* boron arsenide in F$\bar{4}$3m, shear plane (111), shear direction [11$\bar{2}$], constant isotropic confining pressure 4 GPa, all other stresses relaxed, stress and strain zeroed after pressurization: HSE06 on r2SCAN geometries (remark: not checked against measurements; another distortion may set in much earlier) estimated ideal shear strength (ISS) at the peak strain from r2SCAN 23.7 GPa
* Co in Fm-3m, in shear on (111) along [11-2], other stresses relaxed: DFT-PBEsol (remark: this method missed its lab check; in PBEsol an instability sets in before the peak) ideal shear strength τ$_{max}$ (first peak of true stress vs. strain) 6.17 GPa, ratio of ideal shear strength to shear modulus 0.068
* GaP in F-43m, in shear on (111) along [11-2], other stresses relaxed: DFT (r2SCAN) (remark: this method missed its lab check; another distortion may set in much earlier) ideal shear strength τ$_{max}$ (first peak of true stress vs. strain) 8.34 GPa, ratio of ideal shear strength to shear modulus 0.175
* tantalum carbide in Fm$\bar{3}$m, sheared along [1$\bar{1}$0] on (110), cell otherwise free to relax: DFT (r2SCAN) (remark: this method missed its lab check; in r2SCAN an instability sets in before the peak) ideal shear strength τ$_{max}$ (first peak of true stress vs. strain) 38.5 GPa, ratio of ideal shear strength to shear modulus 0.115
* indium arsenide in F$\bar{4}$3m, shear plane (111), shear direction [11$\bar{2}$], constant isotropic confining pressure 4 GPa, all other stresses relaxed, stress and strain zeroed after pressurization: RPBE (remark: not checked against measurements) ideal shear strength τ$_{max}$ (first peak of true stress vs. strain) 2.73 GPa, engineering shear strain γ$_{m}$ corresponding to the stress maximum 31.5 %
* CuZn in Pm$\bar{3}$m, sheared along [1$\bar{1}$1] on (110), cell otherwise free to relax: RPBE (remark: the same calculation in r2SCAN missed its lab check; so low a stress is rough, and there may be a later peak) ideal shear strength τ$_{max}$ (first peak of true stress vs. strain) 0.41 GPa
* beryllium oxide in P6$_{3}$mc, B4 structure, fully relaxed (pure) shear in the (0001)[1$\bar{1}$00] system: HSE06 on r2SCAN geometries (remark: the same calculation in r2SCAN missed its lab check) estimated ideal shear strength (ISS) at the peak strain from r2SCAN 27.6 GPa
* SiC in F-43m, in shear on (110) along [1-10], other stresses relaxed: DFT (r2SCAN) (remark: this method missed its lab check; another distortion may set in much earlier) ideal shear strength τ$_{max}$ (first peak of true stress vs. strain) 45.2 GPa, ratio of ideal shear strength to shear modulus 0.321
* silver in Fm$\bar{3}$m, sheared along [001] on (110), cell otherwise free to relax: DFT (r2SCAN) (remark: this method missed its lab check; in r2SCAN an instability sets in before the peak) ideal shear strength τ$_{max}$ (first peak of true stress vs. strain) 6.93 GPa, ratio of ideal shear strength to shear modulus 0.167
* ZrN in Fm-3m, under a constant hydrostatic pressure of 4 GPa, in shear on (110) along [1-10], other stresses relaxed, stress and strain counted from the hydrostatic state: DFT (r2SCAN) (remark: not checked against measurements; in r2SCAN an instability sets in before the peak) ideal shear strength τ$_{max}$ (first peak of true stress vs. strain) 29.0 GPa, engineering shear strain γ$_{m}$ corresponding to the stress maximum 21 %
* AuSn in P63/mmc, NiAs-type structure, in shear on (0001) along [2-1-10], other stresses relaxed: RPBE (remark: the same calculation in r2SCAN missed its lab check; in r2SCAN an instability sets in before the peak) ideal shear strength τ$_{max}$ (first peak of true stress vs. strain) 2.98 GPa
* Sn in I41/amd, white-tin-type structure, in shear on (010) along [100], other stresses relaxed: DFT (r2SCAN) (remark: this method missed its lab check) ideal shear strength τ$_{max}$ (first peak of true stress vs. strain) 3.20 GPa, ratio of ideal shear strength to shear modulus 0.105
* ruthenium monosilicide in Pm$\bar{3}$m, shear plane (110), shear direction [001], constant isotropic confining pressure 8 GPa, all other stresses relaxed, stress and strain zeroed after pressurization: DFT (r2SCAN) (remark: not checked against measurements; in r2SCAN an instability sets in before the peak) ideal shear strength τ$_{max}$ (first peak of true stress vs. strain) 20.1 GPa, engineering shear strain γ$_{m}$ corresponding to the stress maximum 28 %